## Lu₃Sc₅Te (P6̄2m, #189)
SevenNet-0 (machine-learned potential) results
energy of formation: -0.30 eV per atom

## 1T-platinum diselenide (P3̄m1, #164), neutral selenium-site vacancy, -2% biaxial (0001) strain, 27-atom supercell, Se-rich conditions
PBE+D3(BJ) results
defect formation energy: 2.10 eV

## AgBiOCl2 (Cmcm), sheet, 2 layers
r2SCAN+D3(BJ) results
remark: doubtful: the cells may differ in a second way, such as a distortion that only some of them made, so their differences needn't come from the stated change
mean electron mass: 0.54 electron masses

## Lu₄IrCuZn₂ (R3̄m, #166), (101̄0) facet, 5.5 Å slab
SevenNet-l3i5 (machine-learned potential) results
surface energy: 0.90 J/m²